Calculated properties

DFT (r2SCAN) gives Nb₃VP₄ [No. 156] (lattice fixed to that of Hf₃VP₄) (remark: without LO-TO splitting) a top optical phonon of 348 cm-1.

DFT (LDA) predicts that ordered Ga₀.₇₅Al₀.₂₅As₀.₂₅Sb₀.₇₅ [No. 156] has a volume of 27 Å³/atom.